DFT results

When monoclinic PbSn3Se4 [No. 6] is calculated with HSE, the calculated electronic band gap is 1.02 eV. We ran r²SCAN on tetragonal ZnSc9N10 [No. 83] and found that its calculated electronic band gap is 0.00 eV. We ran GW (G0W0 from r²SCAN) on orthorhombic Ba3PdO4 [No. 47] (start: r²SCAN) and found that its calculated electronic band gap is 1.81 eV. We ran r²SCAN on MoAlGe2 [P42/mnm] and found that its calculated electronic band gap is 0.00 eV.